With PBEsol ΔSCF on r2SCAN+rVV10 geometries, we obtain for a surface Ni atom (bonded to 4 Si, and to Cl of the adsorbate; 0.1 Å above the adsorbate-free surface's top heavy atom) beside reacted SiCl4 (split into Cl3Si (on Ni and Si) and Cl (on Si)) on clean NiSi(010) surface (indexed in Pnma with b as the shortest axis) (surface coverage 0.89 nm⁻²) (remark: its lab check passed, but had no case like this; the thin slab distorts; the surface is metastable, as it has a lower form; its calibration, in a metal, may not carry over; other products may be lower) a Ni 2p3/2 core-level binding energy (CLBE, Fermi-level reference, aligned to one measured peak) of 852.81 eV. Calculations on a surface Ni atom (bonded to 6 Al and 3 Ni, and to C of the adsorbate; level with the adsorbate-free surface's top heavy atom; one of 2 alike) beside intact adsorbed CF on pristine NiAl(110) (surface coverage 1.08 nm⁻²) with r2SCAN ΔSCF on r2SCAN+rVV10 geometries (remark: its lab check passed, but had no case like this; at best metastable, as a reacted form is lower) yield a Ni 2p3/2 core-level binding energy (CLBE, Fermi-level reference, aligned to one measured peak) of 852.86 eV, a Ni 2p3/2 binding energy shift relative to the substrate peak of -0.02 eV, a Ni 2p3/2 initial-state shift vs. the substrate line of 0.07 eV and a core-hole screening contribution to the Ni 2p3/2 BE shift relative to the substrate signal of -0.09 eV.